DFT results

Calculations on a surface Si atom (bonded to 3 Co and 3 Si, and to O of the adsorbate; 0.1 Å below the adsorbate-free surface's top heavy atom) beside reacted HCOOH (split into OH (on Si) and CHO (on Co and Si)) on bare CoSi2(111), ending in a Si-Co-Si trilayer (coverage 0.91 per nm²) with r²SCAN+rVV10 (remark: other products may be lower) yield a Si-Co bond length (min) of 2.23 Å, a d_max(Si–Co) of 2.34 Å, a minimum bond distance r_min(Si–Si) of 2.55 Å, a longest Si–Si bond length of 2.60 Å and an interatomic distance of the Si-O bond (substrate to adsorbate) of 1.77 Å.